Calculated properties

[a mean-field microkinetic model on r²SCAN+rVV10//rev-vdW-DF2 (worse than guessing on published processes)] thermal ALD of NiSi on Ni/Si-terminated NiSi(010) (axes b < a < c) from Ni(Me-amd)2, then Si2H6, doses: 10 Pa for 2 s then 100 Pa for 10 s, with 5 s purges, Me-amd: N,N'-dimethylacetamidinate (remark: this model missed its lab check; growth from the precursor alone may be false; the precursor already loosens a ligand as it lands; the model has no sink for the precursor's carbon, so any that stays limits growth; saturation is unsure, as dense layers rebuild the surface; unlimited, CVD-like growth from an endless supply of gas, off the film's composition, with solid C favoured; the amount may depend on the film's assumed reach): net Ni GPC at 300 °C = 60 atoms/nm², net Si GPC at 300 °C = 120 atoms/nm², net Ni GPC at 400 °C = 1000 atoms/nm², net Si GPC at 400 °C = 2000 atoms/nm²